First-principles data

When K2WO4 [C2/m] (+0.8% biaxial strain in the (001) plane) is calculated with PET-OMAD-S (machine-learned potential), the energy relative to the unstrained cell is 0.420 meV/atom and the mean in-plane stress, positive in tension is 0.454 GPa.
We ran PET-MAD-S 1.6+D3(BJ) (machine-learned potential) on monoclinic TiHf2S3Se3 [Cm, #8] (+1.5% biaxial strain in the (001) plane) and found that its energy relative to the unstrained cell is 4.460 meV/atom and its mean in-plane stress, positive in tension is 2.115 GPa.
We ran optB88-vdW on rhombohedral ordered PbS0.5Te0.5 [R-3m, #166] (-0.5% biaxial strain in the (11-20) plane) and found that its energy relative to the unstrained cell is 0.413 meV/atom and its mean in-plane stress, positive in tension is -0.414 GPa.
When orthorhombic NiFeB2 [Amm2, #38] (+0.75% shear strain between [001] and [010]) is calculated with SevenNet-0 (machine-learned potential), the energy relative to the unstrained cell is 0.112 meV/atom and the shear stress is 0.593 GPa.